DFT results

| Compound | Space group | Theory | net magnetic moment μ [Bohr magnetons per atom] |
|---|---|---|---|
| MnAu2F8 | P21/c | DFT-r2SCAN | 0.00 |